Computed values

According to hybrid DFT (HSE06), AlGaN2 (P3m1) (-1.2% uniaxial strain along [11-20]) has an electron effective mass m* of 0.26 mₑ.
According to r2SCAN+D3(BJ), NO$_2$ (No. 2) (at 3 GPa) (remark: doubtful) has an electron effective mass m* of 2.51 mₑ.
At the DFT (PBEsol) level, Cd$_2$B$_2$SiO$_7$ (No. 113) shows an electron effective mass m* of 0.38 mₑ.
At the DFT (PBEsol) level, cubic CsPbBr$_3$ (-4.5% [001] uniaxial strain) shows an electron effective mass m* of 0.18 mₑ.
According to SG4, C$_6$H$_6$N$_2$O$_2$Te (No. 2) has an electron effective mass m* of 2.13 mₑ.
At the DFT (PBEsol) level, K$_2$PdF$_3$Cl (No. 38) (remark: doubtful) shows an electron effective mass m* of 1.63 mₑ.
At the GLLB-SC level, Ba$_2$TeSe$_2$ (No. 139) shows an electron effective mass m* of 0.39 mₑ.
At the r2SCAN+D3(BJ) level, C$_8$H$_{18}$N$_2$S$_4$ (No. 12) shows an electron effective mass m* of 1.55 mₑ.
At the DFT (r2SCAN) level, YHfNO$_2$ (No. 24) shows an electron effective mass m* of 0.57 mₑ.
According to r2SCAN+rVV10, C$_{12}$H$_{12}$N$_2$Te$_2$ (No. 2) (-1.5% [001] uniaxial strain) has an electron effective mass m* of 1.32 mₑ.
At the DFT (PBEsol) level, CsHI$_2$ (No. 140) (-0.5% [100] uniaxial strain) shows an electron effective mass m* of 0.71 mₑ.
According to hybrid DFT (HSE06), Cu2O (Pn-3m) (+4.5% shear strain between [110] and [001]) has an electron effective mass m* of 0.86 mₑ. In experiments on unstrained Cu2O (cuprite, Pn-3m), the electron mass is 0.99 m_e (polaron mass, before polaron correction).
At the DFT (PBEsol) level, Cd$_7$BeS$_6$Se$_2$ (No. 156) ((11-20)-plane biaxial strain: -1%) shows an electron effective mass m* of 0.13 mₑ.
At the hybrid DFT (HSE06) level, AuBSe$_2$ (No. 122) shows an electron effective mass m* of 0.13 mₑ.
According to TASK, Pb$_2$Hf$_2$ZrO$_8$ (No. 12) (remark: doubtful) has an electron effective mass m* of 1.60 mₑ.
According to DFT-LDA, C$_5$F$_2$BrI$_2$N (No. 14) has an electron effective mass m* of 1.55 mₑ.
According to DFT (PBEsol), BaSrZr$_2$O$_6$ (No. 38) ((100) in-plane biaxial strain of +2%, no out-of-plane cell relaxation) (remark: doubtful: the result may have an error that comes from the set-up or the analysis) has an electron effective mass m* of 0.60 mₑ.
At the optB86b-vdW level, BI$_3$ (No. 176) (at 6 GPa) shows an electron effective mass m* of 0.71 mₑ.
According to PBEsol+D3, MgGeP2 (I-42d) (+3% biaxial strain in the (001) plane) has an electron effective mass m* of 0.37 mₑ.
According to DFT (r2SCAN), cubic perovskite RbCaH$_3$ ((001)-plane biaxial strain: +1.6%) (remark: doubtful) has an electron effective mass m* of 0.52 mₑ.
At the rSCAN level, Si (C2/m) (+2.4% biaxial strain in the (010) plane) shows an electron effective mass m* of 0.27 mₑ. When unstrained Si (phase not stated) is measured, the electron mass is 0.19 m_e (light electrons (smaller of two masses)).
According to DFT (r2SCAN), CaSb2O4 (I4/mmm) has an electron effective mass m* of 0.32 mₑ.
At the DFT (PBEsol) level, KFeAlH$_6$ (No. 149) shows an electron effective mass m* of 1.40 mₑ.
At the HSE06+D3 level, C$_6$H$_{16}$O$_4$P$_2$ (No. 2) shows an electron effective mass m* of 1.07 mₑ.